Simulation summary

r²SCAN run on monoclinic CrNpOS₂ (C2/m, No. 12) finished: plasma frequency = 0.20 eV, rms Fermi velocity = 1.24 ×10⁵ m/s, lowest plasma frequency = 0.13 eV, highest plasma frequency = 0.25 eV, spin polarisation of current = 100 %
r²SCAN run on tetragonal PaIrPd₂ (P4/mmm, No. 123) finished: plasma frequency = 0.81 eV, rms Fermi velocity = 1.49 ×10⁵ m/s, resistivity times mean free path = 124 ×10⁻¹⁶ Ω m², lowest plasma frequency = 0.79 eV, highest plasma frequency = 0.83 eV, resistivity times mean free path along best axis = 99.1 ×10⁻¹⁶ Ω m²
r2SCAN+U run on trigonal KTi₃Si₂O(PO₄)₆ (P-31c, No. 163) finished: plasma frequency = 0.16 eV, rms Fermi velocity = 0.19 ×10⁵ m/s, resistivity times mean free path = 418 ×10⁻¹⁶ Ω m², lowest plasma frequency = 0.09 eV, highest plasma frequency = 0.25 eV, resistivity times mean free path along best axis = 206 ×10⁻¹⁶ Ω m²
r²SCAN run on HfZr14Ta (Amm2) finished: plasma frequency = 2.32 eV, rms Fermi velocity = 2.07 ×10⁵ m/s, resistivity times mean free path = 20.5 ×10⁻¹⁶ Ω m², lowest plasma frequency = 2.02 eV, highest plasma frequency = 2.52 eV, resistivity times mean free path along best axis = 17.9 ×10⁻¹⁶ Ω m²
r²SCAN run on rhombohedral Ca₃NiCu₈ (R-3m, No. 166) finished: plasma frequency = 4.85 eV, rms Fermi velocity = 5.49 ×10⁵ m/s, resistivity times mean free path = 12.4 ×10⁻¹⁶ Ω m², lowest plasma frequency = 4.50 eV, highest plasma frequency = 5.49 eV, resistivity times mean free path along best axis = 9.34 ×10⁻¹⁶ Ω m²
r²SCAN run on hexagonal Ho₅Tl₃ (P6₃/mcm, No. 193) finished: plasma frequency = 1.79 eV, rms Fermi velocity = 1.87 ×10⁵ m/s, resistivity times mean free path = 33.0 ×10⁻¹⁶ Ω m², lowest plasma frequency = 1.68 eV, highest plasma frequency = 1.98 eV, resistivity times mean free path along best axis = 27.3 ×10⁻¹⁶ Ω m²
r2SCAN+U run on Mn3OF5 (P1) finished: plasma frequency = 0.58 eV, rms Fermi velocity = 0.88 ×10⁵ m/s, resistivity times mean free path = 143 ×10⁻¹⁶ Ω m², lowest plasma frequency = 0.43 eV, highest plasma frequency = 0.76 eV, resistivity times mean free path along best axis = 91.8 ×10⁻¹⁶ Ω m²
r²SCAN run on orthorhombic Ti₄NiGa₃ (Pmm2, No. 25) finished: plasma frequency = 3.22 eV, rms Fermi velocity = 2.94 ×10⁵ m/s, resistivity times mean free path = 14.8 ×10⁻¹⁶ Ω m², lowest plasma frequency = 1.47 eV, highest plasma frequency = 4.84 eV, resistivity times mean free path along best axis = 6.88 ×10⁻¹⁶ Ω m²
r²SCAN run on cubic CaYCuAg (F-43m, No. 216) finished: plasma frequency = 5.56 eV, rms Fermi velocity = 5.91 ×10⁵ m/s, resistivity times mean free path = 9.96 ×10⁻¹⁶ Ω m²
r²SCAN run on tetragonal Pd₈Ga₂P (P4/mmm, No. 123) finished: plasma frequency = 3.57 eV, rms Fermi velocity = 4.96 ×10⁵ m/s, resistivity times mean free path = 20.7 ×10⁻¹⁶ Ω m², lowest plasma frequency = 3.05 eV, highest plasma frequency = 3.81 eV, resistivity times mean free path along best axis = 18.4 ×10⁻¹⁶ Ω m²
r²SCAN run on monoclinic Mg₄Au₂In₅ (P2/m, No. 10) finished: plasma frequency = 6.35 eV, rms Fermi velocity = 10.2 ×10⁵ m/s, resistivity times mean free path = 13.1 ×10⁻¹⁶ Ω m², lowest plasma frequency = 5.76 eV, highest plasma frequency = 7.19 eV, resistivity times mean free path along best axis = 11.0 ×10⁻¹⁶ Ω m²
r²SCAN run on AgSn5As4 (I4/mmm) finished: plasma frequency = 7.08 eV, rms Fermi velocity = 11.5 ×10⁵ m/s, resistivity times mean free path = 11.7 ×10⁻¹⁶ Ω m², lowest plasma frequency = 4.28 eV, highest plasma frequency = 8.13 eV, resistivity times mean free path along best axis = 9.15 ×10⁻¹⁶ Ω m²